DFT results

According to r2SCAN, HfTiH₃ (R3m, No. 160) has a decomposition energy ΔE_d (compound minus competing phases) of 31 meV atom⁻¹ and a density of states at the Fermi level of 0.39 per eV per atom.
At the HSE06 level, RbBiCl3F (Pmma) shows a computed minimum direct band gap of 4.32 eV.
According to HSE06, Cs₂CaGeCl₆ (Fm3̄m, No. 225) has a computed band-gap energy of 4.71 eV.
At the HSE06 level, Bi2GaReO8 (Amm2) shows a computed minimum direct band gap of 4.58 eV.
At the r2SCAN level, Ta2Mo (P-3m1) shows a root-mean-square Fermi speed ⟨v_F²⟩^(1/2) of 5.35 10⁵ m/s.
At the PBEsol level, YScAs2 (P4/mmm) shows a ρ(300 K) of 23.5 micro-ohm cm.
According to r²SCAN+rVV10, lanthanum diiodide (I4/mmm, No. 139) has a largest principal plasma frequency of 2.98 eV and an intermediate-to-minimum plasma frequency ratio of 4.6.
According to r²SCAN+rVV10, NaHS (R3m) has a calculated density of 1.87 g/cm3, a decomposition energy ΔE_d (compound minus competing phases) of -94 meV atom⁻¹ and an E_coh of 3.00 eV per atom. Experiment gives NaHS (R-3m) a density of 1.79 g/cm³ (298 K).